Relaxed structures from a DFT study of a Si vacancy near the interface of SiO2 on 4H-SiC(1-100)

They can include metastable forms and reference structures, such as a clean host or a free molecule. Learned potentials proposed many of the starting structures, and made any amorphous part.

A periodic cell (C80H4O69Si111, net moment 2 μB), relaxed in r2SCAN:
264
Lattice="12.3112 0 0 0 10.0772 0 -0.1149 0.7693 25.09" pbc="T T T"
C 4.606 7.198 0.15
Si 7.625 5.173 0.183
Si 4.53 5.284 0.169
C 7.762 7.077 0.2
C 1.489 7.188 0.233
H 3.019 10.033 0.159
Si 10.752 5.15 0.346
Si 1.48 5.298 0.307
C 10.743 7.042 0.369
C 6.077 4.583 1.048
Si 6.163 7.779 1.049
Si 6.097 2.699 1.13
Si 3.027 2.789 1.116
C 9.155 4.548 1.125
Si 3.055 7.769 1.123
C 6.167 9.662 1.149
Si 9.186 2.704 1.22
Si 12.297 2.658 1.154
C 12.303 4.543 1.17
C 3.035 4.683 1.178
Si 9.214 7.765 1.194
Si 12.282 7.767 1.181
C 3.037 9.637 1.184
C 12.233 9.645 1.189
C 9.192 9.661 1.171
Si 1.497 0.201 2.038
Si 4.587 0.21 2.003
C 1.529 2.094 2.028
C 4.551 2.108 1.995
Si 7.664 0.197 2.079
Si 10.721 0.195 2.09
C 7.634 2.094 2.061
C 10.745 2.088 2.067
C 6.149 7.123 2.849
Si 6.111 5.224 2.871
Si 9.182 5.219 2.912
Si 12.285 5.208 2.945
Si 3.045 5.257 2.942
C 3.051 7.145 2.912
C 9.208 7.116 2.946
C 12.285 7.11 2.941
Si 1.514 2.713 3.814
Si 4.569 2.714 3.789
Si 7.651 2.715 3.823
Si 10.745 2.71 3.829
C 1.512 4.603 3.839
C 4.585 4.603 3.798
C 7.646 4.601 3.797
C 10.73 4.598 3.812
Si 7.664 7.742 3.81
Si 10.746 7.742 3.836
Si 1.512 7.754 3.822
Si 4.601 7.759 3.777
C 1.496 9.642 3.819
C 4.583 9.647 3.78
C 7.665 9.631 3.835
C 10.732 9.63 3.851
Si 3.046 0.189 4.694
Si 6.122 0.198 4.682
Si 9.18 0.204 4.729
Si 12.275 0.192 4.724
C 3.044 2.086 4.697
C 6.11 2.085 4.678
C 9.201 2.09 4.708
C 12.281 2.089 4.711
Si 1.507 5.232 5.615
Si 4.583 5.226 5.576
Si 7.66 5.224 5.583
Si 10.744 5.232 5.593
C 1.51 7.127 5.607
C 4.589 7.117 5.563
C 7.668 7.116 5.586
C 10.749 7.121 5.608
Si 6.111 2.697 6.447
C 5.961 9.562 6.369
C 9.343 9.585 6.439
Si 3.041 2.708 6.472
Si 9.228 2.708 6.482
Si 12.28 2.713 6.486
C 3.051 4.598 6.494
C 6.115 4.598 6.459
C 9.215 4.607 6.477
C 12.272 4.602 6.498
Si 3.059 7.747 6.481
Si 6.137 7.731 6.473
Si 9.193 7.732 6.503
Si 12.279 7.75 6.505
C 3.035 9.635 6.477
C 12.28 9.637 6.501
C 4.585 2.082 7.331
C 7.671 2.276 7.348
C 1.498 2.085 7.363
C 10.757 2.098 7.404
Si 1.504 10.269 7.382
Si 4.584 10.271 7.365
Si 10.75 10.286 7.425
Si 6.127 5.219 8.235
C 6.15 7.113 8.244
Si 3.058 5.226 8.282
Si 9.213 5.223 8.266
Si 12.266 5.23 8.285
C -0.034 7.124 8.291
C 3.066 7.122 8.27
C 9.218 7.114 8.273
Si 1.492 2.703 9.134
Si 4.598 2.709 9.084
Si 7.672 2.696 9.143
C 7.66 4.597 9.108
Si 4.629 7.734 9.143
C 4.6 9.619 9.124
Si 10.757 2.72 9.195
C 1.494 4.593 9.154
C 4.611 4.596 9.17
C 10.733 4.608 9.217
Si 1.519 7.747 9.157
Si 7.684 7.728 9.153
Si 10.735 7.751 9.19
C 1.508 9.634 9.162
C 10.77 9.641 9.191
C 7.704 9.561 9.337
C 3.058 2.051 9.92
C 6.111 2.072 9.966
C 9.208 2.079 10.036
Si 3.066 10.23 10.015
Si 6.128 10.273 9.988
C -0.009 2.102 10.117
Si -0.012 10.275 10.097
Si 9.243 10.278 10.07
Si 1.489 5.238 10.923
Si 7.653 5.23 10.858
C 1.524 7.129 10.937
C 4.67 7.115 10.932
Si 4.653 5.221 10.986
Si 10.724 5.26 11.027
C 7.688 7.121 10.953
C 10.718 7.153 11.001
Si 3.042 2.701 11.619
Si 6.072 2.673 11.723
Si 9.218 2.684 11.81
C 3.039 4.59 11.751
C 9.129 4.559 11.786
Si 3.117 7.699 11.78
Si -0.023 7.767 11.818
Si 6.18 7.801 11.837
C 3.08 9.57 11.8
C 6.142 9.677 11.771
Si -0.008 2.757 11.937
C 6.21 4.546 11.866
C -0.039 4.652 11.935
Si 9.182 7.817 11.889
C -0.01 9.629 11.894
C 9.24 9.695 11.867
C 4.519 2.089 12.6
C 7.609 2.115 12.641
C 1.618 2.05 12.657
C 10.745 2.089 12.732
Si 1.576 10.222 12.698
Si 4.596 10.277 12.661
Si 7.656 10.326 12.685
Si 10.775 10.293 12.813
O 8.701 4.942 13.158
O 3.287 6.927 13.236
O 12.245 7.107 13.321
Si 7.157 4.447 13.532
Si 2.995 5.336 13.459
O 6.384 7.493 13.468
O 8.977 7.558 13.523
Si 0.086 5.508 13.622
H 10.678 2.484 13.756
O 7.31 2.834 13.895
O 2.127 2.523 13.959
Si 3.771 2.774 14.134
H 4.631 9.817 14.066
O 1.568 5.248 14.203
O 1.727 9.715 14.229
O 7.61 9.716 14.201
O 4.01 4.402 14.332
Si 7.656 8.086 14.346
O 10.837 9.831 14.386
O 11.382 5.088 14.804
O 6.653 5.123 14.875
O 4.207 2.074 15.498
O 2.799 7.74 15.745
Si 1.765 8.996 15.672
O 7.649 7.805 15.94
Si 11.193 9.404 15.912
O 0.242 8.513 15.976
Si 11.333 4.679 16.369
Si 6.112 5.161 16.394
O 11.022 3.09 16.454
O 5.079 6.41 16.464
O 9.957 8.664 16.611
O 11.517 0.606 16.828
Si 3.991 7.527 16.838
O 2.284 10.098 16.757
Si 4.2 2.837 16.926
O 5.489 3.783 16.969
O 2.957 3.86 17.091
O 0.449 4.93 17.134
O 10.123 5.45 17.093
O 4.627 9.027 17.105
Si 8.505 8.346 17.248
O 7.421 5.268 17.287
Si 11.699 2.034 17.478
O 0.939 2.423 17.717
Si 3.588 10.15 17.731
Si 1.534 3.928 17.834
O 4.173 1.573 17.946
Si 8.802 5.532 18.027
O 7.773 9.636 17.962
O 3.25 7.102 18.222
O 8.679 7.142 18.358
O 11.033 2.16 18.938
O 8.903 4.365 19.167
O 3.182 9.593 19.2
O 1.808 4.339 19.371
Si 8.02 10.205 19.497
Si 3.334 8.013 19.563
O 9.596 9.797 19.612
O 7.892 1.788 19.783
O 4.819 7.774 20.145
Si 8.564 3.246 20.326
O 11.695 8.159 20.338
Si 11.284 2.163 20.539
O 2.088 7.6 20.479
O 7.017 9.317 20.471
Si 10.676 9.377 20.735
Si 1.206 4.343 20.87
O 0.204 3.083 21.022
O 11.545 10.718 21.041
O 9.905 2.784 21.115
O 0.383 5.737 21.06
Si 0.608 7.344 21.069
Si 6.112 8.068 21.064
O 6.937 6.675 21.233
O 7.782 4.177 21.442
O 2.442 4.152 21.935
O 9.677 8.981 21.936
Si 7.802 5.648 22.159
O 9.242 6.43 22.347
O 5.491 8.34 22.527
O 0.609 7.904 22.572
Si 9.375 7.898 23.063
O 2.933 8.965 23.108
Si 2.744 4.514 23.483
Si 1.402 8.796 23.641
Si 4.471 8.932 23.608
O 4.095 5.424 23.748
O 7.309 5.474 23.709
O 0.768 10.311 23.682
O 4.962 10.499 23.729
O 7.645 0.907 23.849
O 10.493 0.878 23.882
O 1.457 5.428 23.897
O 7.998 8.25 23.898
H 10.695 5.501 24.027
O 10.651 8.135 24.043
Si 6.169 1.123 24.545
Si 11.981 1.044 24.559
Si 9.068 1.213 24.592
O 2.856 3.266 24.559
O 5.958 2.733 24.739
O -0.093 2.663 24.762
O 9.079 2.835 24.808

A periodic cell (C80H4O69Si111, charge -2, net moment 2 μB), relaxed in r2SCAN:
264
Lattice="12.3112 0 0 0 10.0772 0 -0.1149 0.7693 25.09" pbc="T T T"
H 3 10.03 0.147
Si 7.623 5.17 0.195
Si 4.528 5.284 0.179
C 7.759 7.074 0.203
C 1.485 7.187 0.234
C 4.603 7.198 0.152
Si 1.475 5.298 0.316
Si 10.746 5.148 0.358
C 10.74 7.04 0.373
C 6.073 4.58 1.048
Si 6.094 2.694 1.138
Si 3.024 2.785 1.126
C 9.151 4.545 1.128
Si 3.051 7.771 1.135
Si 6.161 7.779 1.063
C 6.164 9.661 1.148
Si 9.18 2.699 1.23
Si 12.292 2.654 1.162
C 12.299 4.541 1.171
C 3.031 4.681 1.177
Si 9.211 7.764 1.204
Si 12.277 7.766 1.191
C 3.029 9.639 1.172
C 12.229 9.643 1.187
C 9.188 9.658 1.172
Si 1.495 0.197 2.046
Si 4.578 0.206 2.011
C 1.524 2.091 2.028
C 4.546 2.106 1.991
Si 7.657 0.192 2.098
Si 10.718 0.189 2.1
C 7.63 2.091 2.062
C 10.741 2.085 2.067
Si 6.108 5.224 2.884
Si 9.177 5.218 2.926
C 3.049 7.143 2.911
C 6.147 7.122 2.85
C 9.205 7.113 2.946
C 12.283 7.107 2.941
Si 12.28 5.206 2.955
Si 3.044 5.256 2.951
Si 1.511 2.708 3.824
Si 4.571 2.71 3.799
Si 7.641 2.707 3.837
Si 10.735 2.703 3.84
C 1.509 4.599 3.839
C 4.58 4.601 3.797
C 7.642 4.597 3.799
C 10.727 4.592 3.813
Si 7.661 7.747 3.826
Si 10.742 7.742 3.847
Si 1.511 7.753 3.83
Si 4.599 7.767 3.791
C 1.492 9.64 3.818
C 7.658 9.629 3.835
C 10.728 9.629 3.845
C 4.579 9.651 3.762
Si 3.052 0.181 4.703
Si 6.111 0.178 4.738
Si 12.269 0.184 4.732
C 3.041 2.083 4.696
C 6.102 2.083 4.676
C 9.195 2.084 4.71
C 12.277 2.085 4.711
Si 9.172 0.188 4.755
Si 1.507 5.232 5.622
Si 4.586 5.237 5.584
Si 7.653 5.235 5.596
Si 10.737 5.231 5.601
C 1.51 7.125 5.607
C 4.592 7.116 5.563
C 7.665 7.121 5.588
C 10.75 7.112 5.607
C 6.032 9.615 6.396
C 9.35 9.582 6.437
Si 3.046 2.703 6.478
Si 6.119 2.683 6.456
Si 9.209 2.697 6.494
Si 12.273 2.706 6.494
C 3.049 4.595 6.493
C 6.11 4.597 6.458
C 9.211 4.604 6.478
C 12.27 4.596 6.498
Si 3.067 7.755 6.478
Si 6.141 7.817 6.476
Si 9.191 7.755 6.506
Si 12.276 7.752 6.504
C -0.03 9.638 6.506
C 3.031 9.64 6.483
C 4.582 2.079 7.326
C 7.662 2.263 7.349
Si 4.639 10.249 7.329
C 1.495 2.082 7.361
C 10.752 2.092 7.404
Si 1.509 10.261 7.375
Si 10.73 10.271 7.418
Si 6.135 5.239 8.23
C 6.157 7.127 8.241
Si 3.064 5.228 8.28
Si 9.204 5.233 8.268
Si 12.263 5.23 8.284
C -0.032 7.122 8.29
C 3.069 7.121 8.268
C 9.217 7.118 8.275
Si 1.493 2.697 9.129
Si 4.608 2.7 9.075
Si 7.67 2.682 9.127
C 7.659 4.597 9.111
Si 1.523 7.748 9.148
Si 4.643 7.745 9.132
Si 7.687 7.81 9.148
C 4.613 9.62 9.119
Si 10.747 2.712 9.193
C 1.495 4.59 9.151
C 4.615 4.594 9.167
C 10.732 4.606 9.215
Si 10.729 7.757 9.183
C 1.511 9.633 9.162
C 10.77 9.64 9.194
C 7.72 9.609 9.268
C 3.06 2.049 9.915
C 6.113 2.066 9.966
C 9.207 2.078 10.039
Si 3.085 10.225 9.997
Si 6.187 10.25 9.96
Si 9.196 10.261 10.042
C -0.008 2.1 10.115
Si -0.018 10.27 10.086
Si 7.656 5.242 10.85
Si 1.491 5.238 10.914
C 1.526 7.128 10.934
C 4.673 7.113 10.931
Si 4.66 5.221 10.974
Si 10.719 5.261 11.018
C 7.69 7.121 10.955
C 10.719 7.152 11.001
Si 3.045 2.696 11.607
Si 6.076 2.667 11.706
C 3.041 4.586 11.747
Si 9.216 2.682 11.798
C 9.129 4.557 11.786
Si 3.123 7.698 11.77
Si -0.025 7.766 11.809
Si 6.187 7.808 11.829
C 3.081 9.568 11.797
C 6.134 9.68 11.782
Si -0.01 2.753 11.926
C 6.211 4.543 11.864
C -0.038 4.65 11.93
Si 9.177 7.824 11.88
C -0.01 9.627 11.894
C 9.25 9.699 11.878
C 4.521 2.089 12.596
C 7.609 2.113 12.641
C 1.619 2.049 12.65
C 10.746 2.091 12.73
Si 1.577 10.221 12.679
Si 4.599 10.271 12.657
Si 7.657 10.321 12.676
Si 10.769 10.293 12.804
O 8.705 4.937 13.164
O 3.28 6.926 13.236
O -0.06 7.107 13.321
Si 2.994 5.333 13.445
Si 7.157 4.442 13.513
O 6.383 7.492 13.476
O 8.985 7.558 13.529
Si 0.091 5.507 13.604
H 10.68 2.488 13.752
O 7.311 2.834 13.899
O 2.127 2.516 13.96
Si 3.771 2.772 14.116
H 4.591 9.837 14.074
O 1.568 5.244 14.203
O 1.718 9.723 14.225
O 7.614 9.72 14.209
O 4.003 4.402 14.338
Si 7.659 8.09 14.332
O 10.857 9.852 14.398
O 11.392 5.092 14.805
O 6.656 5.116 14.87
O 4.2 2.081 15.496
O 2.805 7.749 15.743
Si 1.768 9.005 15.657
O 7.656 7.806 15.938
Si 11.202 9.411 15.909
O 0.252 8.52 15.993
Si 11.339 4.68 16.359
Si 6.116 5.161 16.378
O 11.032 3.09 16.456
O 5.086 6.414 16.47
O 9.969 8.668 16.621
Si 3.998 7.533 16.828
O 2.29 10.104 16.75
O 11.52 0.601 16.855
Si 4.199 2.845 16.915
O 5.488 3.791 16.974
O 2.958 3.868 17.103
O 0.447 4.93 17.145
O 10.127 5.444 17.093
O 4.635 9.032 17.107
Si 8.51 8.346 17.235
O 7.419 5.267 17.287
Si 11.704 2.036 17.482
O 0.944 2.425 17.73
Si 3.594 10.158 17.72
Si 1.535 3.932 17.84
O 4.177 1.581 17.942
Si 8.802 5.534 18.018
O 7.779 9.635 17.964
O 3.254 7.11 18.215
O 8.683 7.143 18.352
O 11.034 2.175 18.942
O 8.902 4.367 19.163
O 3.187 9.603 19.193
O 1.809 4.343 19.379
Si 8.021 10.205 19.497
Si 3.337 8.022 19.554
O 9.598 9.807 19.618
O 7.89 1.79 19.782
O 4.822 7.782 20.136
Si 8.56 3.252 20.325
O 11.701 8.171 20.335
Si 11.282 2.173 20.543
O 2.09 7.609 20.468
O 7.017 9.319 20.473
Si 10.678 9.383 20.742
Si 1.207 4.353 20.879
O 11.546 0.651 21.04
O 0.199 3.096 21.027
O 9.901 2.79 21.115
O 0.385 5.749 21.055
Si 0.613 7.356 21.071
Si 6.108 8.071 21.071
O 6.93 6.676 21.232
O 7.777 4.184 21.436
O 2.44 4.161 21.941
O 9.679 8.979 21.935
Si 7.8 5.654 22.165
O 9.241 6.436 22.33
O 5.478 8.34 22.524
O 0.615 7.915 22.569
Si 9.375 7.897 23.069
O 2.931 8.971 23.108
Si 2.74 4.521 23.497
Si 4.468 8.933 23.622
O 4.092 5.429 23.747
O 7.314 5.477 23.709
Si 1.402 8.801 23.654
O 0.76 10.313 23.675
O 4.969 10.498 23.721
O 7.645 0.906 23.847
O 10.489 0.879 23.88
O 1.452 5.436 23.895
O 7.994 8.24 23.891
H 10.688 5.507 24.034
O 10.651 8.13 24.041
Si 11.976 1.043 24.569
Si 6.17 1.121 24.556
Si 9.066 1.21 24.605
O 2.849 3.268 24.558
O 5.957 2.732 24.737
O -0.098 2.663 24.762
O 9.077 2.834 24.81

A periodic cell (C80H4O69Si111, net moment 2 μB), relaxed in r2SCAN:
264
Lattice="12.3112 0 0 0 10.0772 0 -0.1149 0.7693 25.09" pbc="T T T"
Si 7.604 5.16 0.195
Si 4.51 5.27 0.184
C 7.739 7.066 0.218
C 4.584 7.184 0.164
H 3.014 10.026 0.191
Si 1.457 5.283 0.323
C 1.46 7.175 0.252
Si 10.724 5.139 0.364
C 10.714 7.033 0.389
Si 3.007 2.772 1.131
C 9.13 4.535 1.145
C 6.058 4.568 1.063
Si 3.03 7.754 1.137
Si 6.14 7.764 1.071
Si 12.267 2.644 1.171
Si 6.074 2.685 1.161
C 12.277 4.531 1.186
C 3.016 4.666 1.192
Si 9.184 7.755 1.221
Si 12.251 7.755 1.203
C 3.012 9.622 1.213
C 6.137 9.646 1.198
C 12.188 9.632 1.225
C 9.141 9.65 1.243
Si 9.157 2.691 1.252
Si 1.463 0.188 2.049
Si 4.563 0.191 2.046
C 1.504 2.081 2.035
C 4.529 2.088 2.02
Si 10.678 0.185 2.144
C 7.607 2.079 2.098
C 10.717 2.079 2.094
Si 7.606 0.186 2.168
Si 6.098 5.207 2.887
Si 9.16 5.212 2.932
C 3.028 7.126 2.921
C 6.13 7.107 2.869
Si 3.03 5.239 2.955
Si 12.262 5.2 2.96
C 9.18 7.11 2.969
C 12.254 7.1 2.961
Si 1.494 2.703 3.819
Si 4.556 2.694 3.811
C 1.496 4.591 3.846
C 4.574 4.58 3.809
C 7.63 4.585 3.815
C 10.71 4.596 3.834
Si 1.488 7.742 3.828
Si 4.576 7.731 3.787
Si 7.638 7.731 3.843
C 1.452 9.629 3.821
C 4.542 9.616 3.823
Si 7.631 2.698 3.852
Si 10.722 2.706 3.852
Si 10.715 7.738 3.862
C 10.672 9.626 3.916
C 7.584 9.618 3.967
Si 2.998 0.172 4.685
Si 12.245 0.186 4.737
C 3.023 2.069 4.7
C 6.096 2.065 4.708
C 9.183 2.087 4.737
C 12.265 2.083 4.719
Si 9.13 0.201 4.822
Si 5.985 0.168 4.858
Si 1.503 5.226 5.617
Si 4.595 5.181 5.589
Si 7.669 5.203 5.6
Si 10.724 5.234 5.614
C 1.498 7.117 5.608
C 4.576 7.074 5.561
C 7.676 7.095 5.602
C 10.718 7.143 5.638
Si 6.118 7.697 6.437
C 3.029 9.616 6.448
Si 6.161 2.629 6.482
Si -0.026 2.715 6.489
Si 3.044 2.703 6.466
Si 9.229 2.682 6.516
C 6.15 4.542 6.48
C 3.051 4.587 6.495
C 9.205 4.574 6.502
C 12.269 4.606 6.502
Si 3.052 7.729 6.47
Si 12.274 7.748 6.509
Si 9.175 7.789 6.529
C 12.273 9.633 6.504
C 9.104 9.727 6.65
Si 4.63 10.28 7.178
C 4.592 2.088 7.32
C 7.751 1.883 7.405
C 1.506 2.08 7.356
C 10.779 2.097 7.412
Si 1.512 10.264 7.367
Si 10.764 10.285 7.425
C 8.053 0.335 7.585
Si 6.15 5.217 8.227
C 6.173 7.118 8.221
Si -0.031 5.236 8.285
Si 3.071 5.227 8.275
Si 9.23 5.233 8.267
C -0.017 7.127 8.291
C 3.079 7.122 8.257
C 9.238 7.125 8.273
C 4.676 9.628 8.993
C 7.769 9.737 8.967
Si 1.511 2.706 9.123
Si 4.614 2.718 9.064
Si 7.707 2.693 9.126
C 1.51 4.597 9.148
C 7.684 4.585 9.084
Si 4.654 7.745 9.1
Si 1.539 7.751 9.147
Si 7.708 7.806 9.09
C 1.536 9.637 9.141
Si 10.782 2.731 9.195
C 4.629 4.606 9.155
C 10.751 4.62 9.219
Si 10.759 7.76 9.189
C 10.801 9.648 9.187
C 3.082 2.058 9.898
C 6.134 2.095 9.937
Si 3.119 10.241 9.937
Si 6.192 10.299 9.882
C 9.237 2.098 10.04
Si 9.268 10.301 10.036
C 0.016 2.11 10.113
Si 0.019 10.283 10.085
Si 7.676 5.259 10.821
Si 1.51 5.248 10.915
C 1.547 7.139 10.927
C 4.694 7.135 10.893
C 7.712 7.178 10.886
Si 4.674 5.24 10.961
Si 10.747 5.276 11.025
C 10.743 7.167 10.996
Si 3.069 2.712 11.596
Si 6.098 2.699 11.69
C 3.064 4.602 11.732
C 3.128 9.585 11.734
C 6.196 9.701 11.665
Si 9.243 2.712 11.802
C 6.235 4.576 11.836
C 9.144 4.59 11.774
Si 3.149 7.711 11.75
Si 0.003 7.778 11.81
Si 6.206 7.83 11.781
C 9.256 9.713 11.821
Si 0.019 2.768 11.929
C -0.016 4.663 11.931
Si 9.202 7.84 11.856
C 0.021 9.64 11.879
C 1.65 2.06 12.639
C 4.552 2.106 12.569
C 7.63 2.14 12.615
Si 4.649 10.294 12.581
Si 7.678 10.351 12.631
C 10.767 2.106 12.723
Si 1.621 10.232 12.657
Si 10.796 10.309 12.783
O 8.713 4.968 13.145
O 3.322 6.94 13.208
O -0.04 7.119 13.313
Si 3.025 5.349 13.439
O 6.398 7.524 13.414
Si 7.168 4.469 13.506
O 8.985 7.582 13.486
Si 0.114 5.521 13.617
H 10.707 2.488 13.752
O 2.161 2.524 13.941
O 7.319 2.854 13.869
H 4.714 9.811 13.976
Si 3.804 2.78 14.111
O 7.611 9.743 14.147
O 1.6 5.263 14.189
O 1.794 9.701 14.179
O 4.037 4.409 14.311
Si 7.663 8.115 14.305
O 10.838 9.836 14.354
O 6.644 5.148 14.839
O 11.415 5.105 14.806
O 4.241 2.081 15.476
Si 1.793 9.003 15.635
O 2.817 7.738 15.733
O 7.66 7.842 15.902
O 0.263 8.537 15.93
Si 11.207 9.418 15.881
Si 11.365 4.695 16.372
Si 6.131 5.167 16.369
O 11.043 3.109 16.455
O 5.097 6.414 16.469
O 9.972 8.682 16.593
O 2.309 10.111 16.716
O 11.536 0.624 16.789
Si 4.001 7.527 16.834
Si 4.227 2.839 16.908
O 5.514 3.79 16.952
O 2.979 3.855 17.084
O 0.484 4.937 17.133
O 10.164 5.47 17.105
O 4.641 9.025 17.098
O 7.464 5.266 17.225
Si 8.514 8.366 17.221
Si 11.715 2.039 17.469
O 0.953 2.427 17.721
Si 3.602 10.155 17.708
Si 1.56 3.928 17.835
O 4.199 1.573 17.924
O 7.783 9.65 17.949
Si 8.82 5.545 18.006
O 3.252 7.107 18.215
O 8.675 7.155 18.325
O 11.038 2.137 18.926
O 8.893 4.381 19.152
O 3.174 9.604 19.174
O 1.835 4.337 19.373
Si 8.013 10.213 19.491
Si 3.323 8.026 19.552
O 9.584 9.797 19.625
O 7.887 1.798 19.774
O 4.803 7.79 20.147
Si 8.557 3.261 20.313
O 11.682 8.165 20.351
Si 11.278 2.166 20.53
O 2.073 7.626 20.469
O 7.002 9.325 20.462
Si 10.661 9.381 20.753
Si 1.211 4.343 20.864
O 0.203 3.086 21.001
O 0.391 5.74 21.046
O 11.525 0.65 21.058
O 9.904 2.803 21.094
Si 0.601 7.349 21.069
Si 6.095 8.083 21.07
O 6.916 6.689 21.249
O 7.774 4.189 21.431
O 2.43 4.146 21.947
O 9.664 8.982 21.954
Si 7.785 5.654 22.165
O 9.225 6.433 22.353
O 5.468 8.365 22.53
O 0.6 7.891 22.579
Si 9.36 7.896 23.079
O 2.905 8.967 23.135
Si 2.725 4.501 23.498
Si 4.447 8.927 23.627
O 7.297 5.469 23.716
Si 1.372 8.785 23.661
O 0.721 10.292 23.713
O 4.076 5.412 23.763
O 4.93 10.492 23.776
O 10.44 0.844 23.937
O 7.61 0.879 23.897
O 1.437 5.413 23.913
O 7.983 8.241 23.917
H 10.664 5.492 24.044
O 10.636 8.119 24.06
Si 11.935 1.024 24.595
Si 6.139 1.109 24.592
O 2.838 3.252 24.573
Si 9.022 1.194 24.651
O 12.176 2.644 24.782
O 5.938 2.72 24.771
O 9.041 2.818 24.842
